Computed values

We ran rev-vdW-DF2 on the reaction C2H5* → CH3CH* + H* on Ni/Si-terminated NiSi(010) (axes b < a < c) (remark: this method missed its lab check) and found that its activation energy from the adsorbed reactant is 1.30 eV.
When TaNCl3(ads) → TaNCl2(ads) + Cl(ads) on ε-TaN(10-11) (N termination) is calculated with RPBE//rev-vdW-DF2, the activation energy from the adsorbed reactant is 0.02 eV.
When Co(PF2)(PF3)* dissociation into Co(PF3)* and PF2* on the Al/Co-terminated CoAl(110) surface is calculated with rev-vdW-DF2 (remark: this method missed its lab check; an earlier saddle may be higher), the activation energy from the adsorbed reactant is 0.73 eV.
When the reaction SiH3F* → SiH2F* + H* on Si/Ti-terminated C54-TiSi2(131) (axes a < b < c) is calculated with RPBE//rev-vdW-DF2, the activation energy from the adsorbed reactant is 0.10 eV and the saddle-point energy with respect to the gaseous reactant is -0.53 eV.
We ran r²SCAN+rVV10//rev-vdW-DF2 on the reaction CH3F* → CH3* + F* on Mo(110) (remark: the same calculation in rev-vdW-DF2 missed its lab check) and found that its activation energy from the adsorbed reactant is 0.73 eV and its saddle-point energy with respect to the gaseous reactant is 0.27 eV.
We ran rev-vdW-DF2 on the reaction cyclo[C(CHC)CHCHCHCH]* → CHCHC(CHC)CHCH* on Co(0001) (remark: this method missed its lab check) and found that its activation energy from the adsorbed reactant is 0.84 eV.
We ran rev-vdW-DF2 on the loss of one H atom from adsorbed CH3C(O)CHCCHCH to the Ir(111) surface, leaving CH3C(O)CHCCHC* and H* (remark: this method missed its lab check) and found that its activation energy from the adsorbed reactant is 0.53 eV.
We ran r²SCAN+rVV10//rev-vdW-DF2 on NHNH(a) → 2 NH(a) over Rh(111) (remark: the same calculation in rev-vdW-DF2 missed its lab check; the slab's lower magnetic state isn't used) and found that its activation energy from the adsorbed reactant is 0.79 eV and its saddle-point energy with respect to the gaseous reactant is -1.47 eV.
When the dissociation of SiH3N(C(CH3)(NCH3))(CH3)* into Me-amd* and SiH3* on Ru/Si-terminated RuSi(110) (CsCl structure) (Me-amd: N,N'-dimethylacetamidinate) is calculated with optB88-vdW//rev-vdW-DF2 (remark: the same calculation in rev-vdW-DF2 missed its lab check; it probably has a faster way to split), the activation energy from the adsorbed reactant is 0.76 eV and the saddle-point energy with respect to the gaseous reactant is -1.46 eV.
When Al(CH3)ClI(ads) → Al(CH3)Cl(ads) + I(ads) on Al-terminated θ-phase CuAl2(001) is calculated with RPBE//rev-vdW-DF2, the activation energy from the adsorbed reactant is 0.19 eV and the saddle-point energy with respect to the gaseous reactant is -0.86 eV.
When H abstraction from SiHN(C(CH3)(NCH(CH3)2))(CH(CH3)2)* by the Ni-terminated δ-Ni2Si(100) surface (axes b < a < c) to form SiN(C(CH3)(NCH(CH3)2))(CH(CH3)2)* + H* is calculated with rev-vdW-DF2 (remark: this method missed its lab check; the surface itself rearranges), the activation energy from the adsorbed reactant is 0.09 eV.
We ran r²SCAN+rVV10//rev-vdW-DF2 on the reaction RuO(PhEt)* → Ru(PhEt)* + O* on Ru(10-11) (PhEt: ethylbenzene) (remark: the same calculation in rev-vdW-DF2 missed its lab check) and found that its activation energy from the adsorbed reactant is 0.47 eV.
We ran rev-vdW-DF2 on the reaction SiBr2Cl2* → SiBr2Cl* + Cl* on Si-terminated TiSi(210) (axes b < c < a) (remark: this method missed its lab check; only an estimate, as no saddle converged) and found that its activation energy from the adsorbed reactant is 0.29 eV and its saddle-point energy with respect to the gaseous reactant is -0.44 eV.
We ran r²SCAN+rVV10//rev-vdW-DF2 on the dissociation of adsorbed CH3NH into adsorbed CH3 and NH on the Si-terminated TaSi2(10-12) surface (remark: the same calculation in rev-vdW-DF2 missed its lab check; the surface itself rearranges) and found that its activation energy from the adsorbed reactant is 2.28 eV.
When AlH(CH3)Br* dissociation into AlHBr* and CH3* on the Al/Sc-terminated Al3Sc(111) surface is calculated with RPBE//rev-vdW-DF2, the activation energy from the adsorbed reactant is 0.76 eV and the saddle-point energy with respect to the gaseous reactant is -0.28 eV.
When AlH(CH3)F(ads) → Al(CH3)F(ads) + H(ads) on Al-terminated RuAl(100) is calculated with rev-vdW-DF2 (remark: this method missed its lab check), the activation energy from the adsorbed reactant is 1.06 eV and the saddle-point energy with respect to the gaseous reactant is -1.29 eV.